- PbPd2O6 (P-31m): the Wannier-Mott model (on r2SCAN's masses and permittivity) binding energy of the exciton by the Wannier-Mott model 0.159 eV, radius of the exciton by the Wannier-Mott model 5.9 Å
- KInSn2S6 (C2/m): the Wannier-Mott model (on r2SCAN's masses and permittivity) binding energy of the exciton by the Wannier-Mott model 0.303 eV, radius of the exciton by the Wannier-Mott model 5.2 Å
- CaZnOS (calcium zinc oxysulfide) (P6$_{3}$mc): the Wannier-Mott model (on r2SCAN's masses and permittivity) binding energy of the exciton by the Wannier-Mott model 0.129 eV, radius of the exciton by the Wannier-Mott model 12.6 Å
- CsRb2P (Fm-3m): the Wannier-Mott model (on r2SCAN's masses and permittivity) binding energy of the exciton by the Wannier-Mott model 0.056 eV, radius of the exciton by the Wannier-Mott model 20.9 Å